Simulation summary

## bare (110) face of tungsten, reaction [C4H10N]* + MoCl5 → Cl* + [C4H10N]MoCl4 at a full inhibitor layer of butylamine (bound by BuNH2 → C4H10N* + ½ H2; 6.1 per nm²), 1.48 nm² supercell
rev-vdW-DF2//r²SCAN+rVV10 results
remark: not checked against measurements; other bonds change too
E(adsorbed products) − E(separated reactants): -0.37 eV
ΔE, separated reactants → separated products: 0.32 eV

## reaction step from AlH3Cl* and MoOCl3* to MoHOCl3* and AlH2Cl* on the Mo(110) facet
rev-vdW-DF2 results
remark: this method puts whole depositions too far uphill; a bond is so stretched that an adsorbate may be little more than its pieces
reaction energy at infinite separation of the adsorbed species: 0.02 eV

## reaction cyclo[C(CF3)CHC(CF3)OSiO]* → SiOC(CF3)(CHC(CF3)(O))* on Rh(211)
r²SCAN+rVV10//rev-vdW-DF2 results
remark: not checked against measurements; the slab's lower magnetic state isn't used
reaction energy at infinite separation of the adsorbed species: 0.04 eV

## amorphous SiN:H network in which H makes up 20% of the atoms (Si44N62H26 cell), reaction Si-N + HBr → Si-Br + H-N of one molecule with one Si-N bond, one reaction site selected for a low transition state, bond length 1.74 Å, 4 N on the attacked Si, 1 H and 2 Si on the leaving N, angles to that bond at N of 115° and 124°
PBE0-D3(BJ) on r²SCAN+rVV10 geometries results
remark: the same calculation in r2SCAN+rVV10 missed its lab check on reaction energies; the glass is a bond-switching model; the molecule falls apart with no barrier; the attacked bond doesn't fully break; includes a lasting rearrangement of the glass
energy of the product minus that of the free molecule plus the empty glass: -0.76 eV

## a-Si3N4 with 4.3 NH2/nm² and 4.3 NH/nm², reaction N-H* + Hf(NEtMe)4 → N-Hf(NEtMe)3* + HNEtMe (Hf(NEtMe)4 = tetrakis(ethylmethylamido)hafnium) at a full inhibitor layer of acetylacetone (enol) (bound by Hacac + NH2* → C5H7O2* + NH3; 3.4 per nm²), less one molecule per cell,, 1.16 nm² supercell
rev-vdW-DF2//r²SCAN+rVV10 results
remark: not checked against measurements; its edge-sharing tetrahedra may be unusually reactive; one patch of a glass that a learned potential made; the slab has a lower form
E(adsorbed products) − E(separated reactants): 1.74 eV
ΔE, separated reactants → separated products: 1.30 eV

## amorphous SiO2 with 4.1 OH per nm², reaction C4H7O2* + H* → nPrCOOH at a full inhibitor layer of butanoic acid (bound by nPrCOOH + OH* → C4H7O2* + H2O; 3.4 per nm²), 1.45 nm² cell
ωB97M-V//r²SCAN+rVV10 results
remark: r2SCAN+rVV10 missed its lab check on layers' densities and losses; one patch of a glass that a learned potential made; the slab has a lower form
reaction energy to the separated products: 1.64 eV

## the reaction Al(CH3CH(CH2)CH3)* → Al* + CH3CH(CH2)CH3* on Al/Sc-terminated Al3Sc(111) precovered with 13.8 Al per nm², 1.16 nm² cell
RPBE//rev-vdW-DF2 results
remark: this method puts whole depositions too far uphill
reaction energy at infinite separation of the adsorbed species: 0.63 eV

## CH2CCH2* + O* → CH2CCH* + OH* step on the (111) surface of Ir
optB88-vdW//rev-vdW-DF2 results
remark: not checked against measurements
reaction energy at infinite separation of the adsorbed species: 0.15 eV

## the reaction AlCl3F* → AlCl2F* + Cl* on Al/Ir-terminated IrAl(110)
rev-vdW-DF2 results
remark: this method puts whole depositions too far uphill
reaction energy at infinite separation of the adsorbed species: -0.47 eV

## reaction Ru(acac)2(CO)2* → Ru(acac)(CO)2* + acac* on Ru(10-15), acac: acetylacetonate
rev-vdW-DF2 results
remark: this method puts whole depositions too far uphill
reaction energy at infinite separation of the adsorbed species: -2.83 eV

## PF3* → PF2* + F* on Ru/Si-terminated RuSi(110) with the CsCl structure
optB88-vdW//rev-vdW-DF2 results
remark: not checked against measurements
reaction energy at infinite separation of the adsorbed species: -0.08 eV

## SiCl2SiCl3* → SiCl3* + SiCl2* on TiSi2(021) (C49, Si-term., a < c < b)
r²SCAN+rVV10//rev-vdW-DF2 results
remark: not checked against measurements
reaction energy at infinite separation of the adsorbed species: -0.71 eV